Formula; Space group; Theory; Remark; Highest-frequency Γ mode without LO–TO splitting [cm-1]
Sc4RhInGa2; R-3m; DFT (PBEsol); without LO-TO splitting; 252
CaPd4In2; I4/mcm; PET-OMat-S (machine-learned potential); without LO-TO splitting; 202
LaCu2P2; P4/nmm; PET-MAD-S 1.6 (machine-learned potential); without LO-TO splitting; 306
CuSnSb2; I-42d; PET-OMAD-S (machine-learned potential); without LO-TO splitting; 218
Zr2Ti3Ni2; C2/m; DFT (PBEsol); without LO-TO splitting; 292
In2AlAs3; C2221; PET-OMAD-S (machine-learned potential); without LO-TO splitting; 338
Mg4Sc3Ag; P4/mmm; SevenNet-l3i5 (machine-learned potential); without LO-TO splitting; 234
V4Ru4Ir5; I4/m; PET-MAD-S 1.6 (machine-learned potential); without LO-TO splitting; 298
Ta3Au2; I4/mmm; DFT (PBEsol); without LO-TO splitting; 183
ScZnIn2; Cmcm; PET-OMat-S (machine-learned potential); without LO-TO splitting; 204
BaZnGa; P63/mmc; PET-OMat-S (machine-learned potential); without LO-TO splitting; 168
Mg2In3; R-3m; PET-MAD-S 1.6 (machine-learned potential); without LO-TO splitting; 231